DFT results

CaGeF6 (R-3) by PBEsol → formation energy -3.08 eV/atom
Zr-Rh-Li compound ZrRh2Li (P4/mmm) by HSE12 (remark: without LO-TO splitting) → highest phonon wavenumber at q = 0 (without LO–TO splitting) 453 1/cm
CsRbPb2STe2 (Cm), +1.8% shear strain between [001] and [010] by PBEsol → softest optical mode frequency at q = 0 (negative if unstable) 17.33 1/cm
potassium gold hydride KAuH2 (Immm) by HSE06 (remark: without LO-TO splitting) → highest phonon wavenumber at q = 0 (without LO–TO splitting) 1288 1/cm
GeSi2 (I41/amd) by PBEsol → softest optical mode frequency at q = 0 (negative if unstable) 97.53 1/cm, Tr(κ_L)/3 at 300 K 57.80 W/m-K, phonon thermal conductivity perpendicular to the c-axis at 300 K 64.71 W/m-K, average lattice thermal conductivity of the isotopically pure crystal at 300 K 65.93 W/m-K
Ni9GaGe2 (P-3m1) by PBEsol+SOC → magnetic moment per atom 0.05 μB/atom
Mg2Y2LuIn (P-3m1), +1.5% biaxial strain in the (0001) plane, other dimensions held by r²SCAN → near-Fermi-level density of states (DOS, window half-width ≈ 0.2 eV) 0.731 states/eV per atom, energy relative to the unstrained structure 5.261 meV atom⁻¹, average in-plane stress (tensile positive) 2.036 GPa
InGa5Se5S (Cm), at 3 GPa by r2SCAN+D3(BJ) → softest optical mode frequency at q = 0 (negative if unstable) 55.16 1/cm
K2PCl5 (I4mm) by r2SCAN+D3(BJ) → static relative permittivity 9.5
K2CdCl2Br2 (I4/mmm) by r²SCAN (remark: doubtful) → directionally averaged hole effective mass (harmonic mean) 1.700 m0
potassium strontium tin sulfide K2SrSnS4 (I-42m), -1.5% (001) biaxial strain by WC → cell volume per atom 25.4 Å3/atom
wurtsalt ZnZrN2, biaxially strained by +3% in the (0001) plane, cell otherwise fixed by HSE06 → computed smallest direct gap 3.514 eV
Li2MgSnSe4 (I-4) by r²SCAN (remark: without LO-TO splitting) → highest phonon wavenumber at q = 0 (without LO–TO splitting) 340 1/cm
Cd2Ge2P3As (C2) by HISS → directionally averaged hole effective mass (harmonic mean) 0.213 m0, Hill shear modulus 42.36 GPa, E_Hill 107.6 GPa, Poisson's ratio (Voigt–Reuss–Hill average) 0.270, polycrystalline P-wave velocity 5.234 km s⁻¹, polycrystalline transverse sound velocity 2.937 km s⁻¹
RbPCl6 (C2/m) by HSE06 → cell volume per atom 30.9 Å3/atom
CdSe (R3m) by r2SCAN+D4 (remark: doubtful) → mean clamped-ion dielectric constant 6.478, long-wavelength refractive index n_∞ averaged over polarisation directions 2.545 [experimental value: CdSe (P63mc): refractive index = 2.5 (300 K); CdSe (phase not stated): electronic permittivity = 6.2 (optical frequency)]
B1 YAs by LDA → maximum phonon frequency at Γ (simulation cell) 208.8 1/cm
Mg2HgZnSe4 (P3m1) by HSE06 → computed smallest direct gap 1.540 eV
AgAuCuSbS4 (P222) by PBEsol (remark: doubtful) → cell length b 6.081 Å
Rb5AuO2Te (P4/mmm) by SevenNet-l3i5 (machine-learned potential) → softest optical mode frequency at q = 0 (negative if unstable) 34.24 1/cm
CdIr2Sn2 (P-3m1), +1% biaxial strain in the (0001) plane by r²SCAN → cell parameter a 4.560 Å, unit-cell parameter c 5.439 Å, crystallographic density D_x 12.45 g cm⁻³, avg. NN distance r_NN 2.683 Å, shortest Ir nearest-neighbour distance 2.651 Å, longest center-to-vertex distance in the Ir coordination polyhedron 2.808 Å
V2CSb (P63/mmc) by LAK (remark: doubtful: it includes the strain energy of another functional's geometry) → formation energy -0.25 eV/atom
beryllium magnesium zinc telluride BeMgZn2Te4 (P-42m) by PBEsol+U+D3(BJ)-ATM → cell volume per atom 26.8 Å3/atom
magnesium cadmium telluride MgCd5Te6 (C222), shear strain of +4.5% between the [010] and [001] directions by SevenNet-l3i5 (machine-learned potential) → softest optical mode frequency at q = 0 (negative if unstable) 27.89 1/cm